r2SCAN gives PbTaSe2 (space group P-6m2) a ⟨V_Bader⟩(Pb) of 32.0 Å3, a ⟨V_Bader⟩(Ta) of 14.3 Å3 and a ⟨V_Bader⟩(Se) of 25.9 Å3.
r2SCAN gives hP16-tungsten triboride a total DOS at the Fermi energy calculated with SOC of 0.06 per eV per atom and a spin-orbit-corrected cohesive energy E_coh of 6.83 eV per atom.
r2SCAN gives LaCo6Sn4 (space group P-6m2, no. 187) a plasma frequency ωp of 3.35 eV, a Fermi-surface rms average of vF of 4.69 ×10⁵ m/s, a bulk resistivity × electron mean free path of 25.6 ×10⁻¹⁶ Ω m², a plasma frequency along the direction where it is lowest of 3.01 eV, a largest principal value of ωp of 3.94 eV and a resistivity × MFP along the best axis of 19.6 ×10⁻¹⁶ Ω m².
r²SCAN shifted to the HSE06 gap gives ZnB2S4O16 (space group P21/c) a direct optical absorption onset E_onset at 1 μm⁻¹ of 7.96 eV, a calculated excess of the optical onset over the energy gap of 0.44 eV, a direct optical absorption onset E_onset at 10 μm⁻¹ of 9.45 eV, a direct absorption coefficient at 589 nm of 0.00 per μm and an ideal solar cell efficiency η (thickness L = 0.5 μm, direct absorption) of 0.0 %.
r2SCAN predicts that Au4InBi (space group F-43m, no. 216) has an optical dielectric constant (real part, 633 nm) of 4.2 and an imaginary permittivity ε″ at 633 nm of 14.
r²SCAN+rVV10 predicts that Cs3Am2Cl8 (space group P-1, no. 2) has an EF-referenced center of mass of the occupied Cl 3p partial DOS of -3.86 eV.
r2SCAN predicts that Y2RhZn (space group Amm2) has a hyperbolic window width of 0.00 eV and an interband ε2 averaged over 800–2500 nm of 47.
r2SCAN predicts that ordered Cs0.5Na0.5BeF3 (space group C2/c, no. 15) has a ΔEf of -3.33 eV per atom.
GW (G0W0 from r²SCAN) gives ZnIn4P4S (space group R3m, no. 160) a calculated direct gap Eg^dir of 1.45 eV, a Z(VBM) of 0.76, a quasiparticle renormalization factor Z at the CBM of 0.79, a calculated band gap in the presence of spin-orbit coupling of 1.42 eV and a calculated spin-orbit-corrected direct band-gap energy of 1.42 eV.
r2SCAN predicts that SrMgGa3 (space group I-4m2, no. 119) has a ρλ product along the least favorable axis of 32.1 ×10⁻¹⁶ Ω m².
r²SCAN+U gives BaFeCr2O8 (space group C2/m, no. 12) an electron occupation of the 5p subshell per barium atom of 5.9, a mean energy of the filled barium 5p states measured from the valence band edge of -12.30 eV, an electron occupation of the 3d subshell per iron atom of 6.0, a mean energy of the filled iron 3d states measured from the valence band edge of -4.20 eV, an electron occupation of the 3d subshell per chromium atom of 3.9 and a mean energy of the filled chromium 3d states measured from the valence band edge of -5.63 eV.
r²SCAN+rVV10 predicts that GaSnSe2 (space group I4/mcm, no. 140) has a ⟨V_Bader⟩(Ga) of 14.7 Å3, a ⟨V_Bader⟩(Sn) of 27.6 Å3 and a ⟨V_Bader⟩(Se) of 31.0 Å3.